Simulation summary

crystal; symmetry; system; expt.; functional; remark; computed energy gap [eV]
rubidium potassium hydride Rb4KH5; R-3m, no. 166; (0001)-plane biaxial strain: -2%; -; PBEsol; -; 2.68
PCl2Br; P1, no. 1; lattice parameters set to AsCl2Br values; -; HSE06+D3(BJ); -; 3.75
cesium lithium zinc sulfide CsLiZnS2; I-4m2, no. 119; -; -; HISS+SOC; -; 4.23
PdAl2 intermetallic; Fm-3m, no. 225; (001) in-plane biaxial strain of +3.6%, no out-of-plane cell relaxation; -; HSE06; -; 0.00
Ta6IrPd intermetallic; I4/mmm, no. 139; -; -; HSE06; -; 0.00
zinc sulfide; R3m, no. 160; lattice parameters set to ZnSe values; unstrained ZnS (β, zincblende, F-43m): band gap 3.84 eV; HSE06; -; 2.71
mercuric fluoride; Fm-3m, no. 225; -; -; r²SCAN; doubtful: two programs disagree under PBEsol; 1.44
Zn2CdSe2Te; P3m1, no. 156; -; -; HSE06; -; 0.74